When GaN (P6₃cm, #185) is calculated with HSE06, the calculated E_g (direct) is 2.82 eV. Measurements on GaN (wurtzite, P63mc) find a band gap of 3.39 eV (298 K).
When BiF₄Rb (Ama2, #40) is calculated with r2SCAN, the volume is 19.7 A^3/atom.
When the (100) surface of Cs2GeCl2F2 (Fmm2) is calculated with r²SCAN+rVV10, the surface energy per unit area is 0.17 J m-2.
We ran Eliashberg theory (on r²SCAN's linear response, with PBEsol's spin-orbit correction) on TaW2 (I4/mmm) (spin-orbit: if heavy) and found that its isotropic Migdal–Eliashberg critical temperature is 0.0 K, its anisotropic Migdal–Eliashberg critical temperature T_c (r²SCAN, SOC-corrected where applicable) is 0.0 K, its λ_e-ph is 0.23, its logarithmic average phonon frequency ω_log in r2SCAN, including any spin-orbit correction is 17.9 meV, its Sommerfeld coefficient γ (r2SCAN, SOC-corrected where applicable) is 4.47 mJ/(mol K²) and its product λ⟨ω²⟩ of EPC constant and mean square phonon frequency in r2SCAN, with any SOC correction is 91 meV².
When marcasite-type RuTe₂ (Pnnm, #58) is calculated with r²SCAN's bands fitted to HSE06's (with spin-orbit coupling), the band gap (+) or band overlap (−) of the band structure used, in HSE06 with SOC is 0.97 eV.
We ran r2SCAN on the (010) surface of Sr3CaB8O16 (P-1) and found that its surface energy per unit area is 0.37 J m-2.
When AsIZn₂ (Pmmn, #59) is calculated with r²SCAN+rVV10, the density ρ is 5.38 g/cm3, the energy relative to competing phases is 19 meV/atom and the E_coh per atom is 2.34 eV/atom.
We ran r2SCAN on BiCdS₄Si (P4/nnc, #126) and found that its shear modulus is 13 GPa and its modulus of elasticity in tension is 32 GPa.
We ran HSE06 on α-B (R-3m, #166) and found that its formation enthalpy is 0.00 eV/atom. When B (amorphous) is measured, the formation enthalpy is 0.9 kcal/mol, or 0.039 eV/atom (298 K, relative to crystalline beta boron).
When Ga₂GeP₄Zn (I-42m, #121) (temperature: 300, grain: 20) is calculated with r2SCAN, the lattice thermal conductivity along [001] at 300 K obtained by solving the BTE with r2SCAN force constants is 57.16 W/m-K.
When Hg3CdO4 (I-42m) is calculated with r2SCAN, the formation enthalpy is -0.44 eV/atom.
When IrP₂RhSr (P3₂21, #154) is calculated with r2SCAN, the EPC constant λ at a p-type doping level of 0.1 holes/atom (r2SCAN) is 0.46, the r2SCAN ω_ln for hole doping of 0.1 per atom is 19.1 meV, the r2SCAN superconducting transition temperature from anisotropic theory with 0.1 holes per atom is 1.6 K and the SC transition temperature (r2SCAN, hole-doped, 0.1 h⁺/atom) is 1.6 K.
When S₄Sc₃ (C2/m, #12) is calculated with r2SCAN, the ratio of the second-largest to the largest principal plasma energy is 0.76, the flat-surface absorptance averaged over the solar spectrum is 74 %, the plasmonic figure of merit −ε′/ε″ at 1064 nm is 0.00, the optical reflectance for 1064 nm light is 34 % and the reflectance contrast between polarisations at 1064 nm is 16 points.
When F₂O (Aea2, #41) is calculated with HSE06, the calculated E_g (direct) is 5.56 eV.
We ran r²SCAN+D4 on AsBr₂Hf₄N₄ (P6₃/mmc, #194) and found that its net magnetization is 0.00 Bohr magnetons per atom.
We ran r2SCAN on Ti3BeB5 (Pmma) and found that its density ρ is 4.30 g/cm3, its energy relative to competing phases is 22 meV/atom, its E_coh per atom is 6.37 eV/atom and its density of states at the Fermi level is 0.22 per eV per atom.
When ErHS (P-6m2) is calculated with r2SCAN, the volume is 14.5 A^3/atom.
When YSAG (Al₃O₁₂Sc₂Y₃) is calculated with r2SCAN, the shear modulus is 92 GPa and the modulus of elasticity in tension is 234 GPa.
We ran HSE06 on BeTaBO5 (P21/c) and found that its net magnetization is 0.00 Bohr magnetons per atom.
When BaSrHgSn (P4/nmm) (temperature: 300, bands: hse06, carriers: holes, doping: 19) is calculated with strained cells' levels (r²SCAN, without spin-orbit coupling), the deformation potential E_def of the valence band is 1.5 eV.
When behierite (BO₄Ta) is calculated with r²SCANh, the electronic dielectric constant is 4.56, the lowest optical phonon frequency ω_opt(Γ) is 165 cm^-1 and the highest Γ-point phonon frequency including LO–TO splitting is 1187 cm^-1.
We ran r2SCAN on B₄MnTh (010) (Pbam, #55) and found that its surface energy per unit area is 2.38 J m-2.
When Al₃Ge₂Os₂Tc (P4/mmm, #123) is calculated with r2SCAN, the shear modulus is 143 GPa and the modulus of elasticity in tension is 350 GPa.
We ran HSE06 on AlGaO₆Te (Cmmm, #65) and found that its calculated E_g (direct) is 3.81 eV, its calculated band gap in the presence of spin-orbit coupling is 3.82 eV, its density ρ is 5.94 g/cm3 and its energy relative to competing phases is 5 meV/atom.
When N₆Re₂WZr (R3, #146) is calculated with r2SCAN, the volume is 11.2 A^3/atom.
When Ba₃IrO₉Sc₂ (01-12) (P-3m1, #164) is calculated with r2SCAN (remark: may be polar), the surface energy per unit area is 1.35 J m-2.
We ran Slack's formula on r²SCAN+U's elastic constants on CrF₆Ga (P312, #149) and found that its κ_L (Slack, 300 K) is 11.9 W/m-K.
We ran HSE06 on Cu₂F₉K₃Mg (Cmcm, #63) and found that its calculated E_g (direct) is 4.28 eV.
We ran r²SCAN+U on LaGdTi2O7 (P21) and found that its shear modulus is 79 GPa and its modulus of elasticity in tension is 203 GPa.
When AgCuP₄ (P2₁, #4) (temperature: 300, mass of: Ag, mass: 63.5) is calculated with Boltzmann equation in r²SCAN, with Ag's mass set to 63.5, the relative coherence contribution to the lattice thermal conductivity at 300 K (BTE, r2SCAN, one element's mass changed) is 19.00 %, the four-phonon contribution to the total scattering rate of heat-carrying phonons at 300 K with one element's mass modified (BTE, r2SCAN) is 26.0 %, the mean free path above which phonons carry half of the heat at 300 K (Boltzmann transport equation, r²SCAN, altered mass for one element) is 6.3 nm, the r2SCAN phonon thermal conductivity in the a direction at 300 K from Boltzmann transport theory with one element's mass artificially altered is 0.73 W/m-K, the κ_L along b at 300 K (r2SCAN, phonon BTE, modified mass for one element) is 0.94 W/m-K and the κ_L along c at 300 K (r2SCAN BTE, mass of one atomic species changed) is 1.22 W/m-K.
We ran r2SCAN on schafarzikite-type MgO₄Sb₂ and found that its volume is 15.4 A^3/atom.
We ran LDA against the same mixture relaxed again on L11 CoPt (compare: mixture) and found that its formation energy with respect to competing phases (LDA) is 82 meV/atom.